formula	symmetry	system	functional	remark	work function [eV]
AlMoTaTi(110) surface	P4mm	slab thickness = 6.9 Å	DFT (PBEsol)	-	4.76
LaIrZn	Pnma	(010) surface, 8.3 Å film	DFT (r2SCAN)	-	2.99
InPd2Sb(001) surface	P21/c	slab thickness = 6.1 Å	DFT (r2SCAN)	-	4.30
Y5SiSe5(100) surface	C2/m	slab thickness = 12.1 Å	hybrid DFT (HSE06)	doubtful	3.25
Sn2CuCo(11-20) surface	P-6m2	slab thickness = 4.0 Å	DFT (r2SCAN)	-	4.32
Mo6WNb3(010) surface	P21/m	slab thickness = 9.0 Å	DFT (r2SCAN)	-	4.46
Ga2CoZr(001) surface	Cmcm	slab thickness = 9.5 Å	GAM	-	4.00
TaZrSi(100) surface	P4/nmm	slab thickness = 5.7 Å	DFT (LDA)	-	4.21
Zr6C2N	-	(101) slab, ~10 Å thick ({301} of the parent tetragonal lattice), outermost C replaced by Si	hybrid DFT (HSE06)	doubtful: this k-mesh is coarse for a metal	4.80
Y5P4S	-	(100) slab, roughly 9 Å in thickness, a {310} face of the cubic parent, outermost yttrium substituted with indium	DFT (r2SCAN)	doubtful	4.38
BaGeAs(11-20) surface	P-6m2	slab thickness = 18.3 Å	DFT (LDA)	-	3.46
YLa2Mg(110) surface	P4mm	slab thickness = 7.8 Å	hybrid DFT (HSE06)	-	3.01